DFT results

## TaNiGe (Pnma), (100) surface, 12.4 Å film
N12 results
density of states N(E) averaged over approximately EF ± 0.2 eV: 0.844 states/eV per atom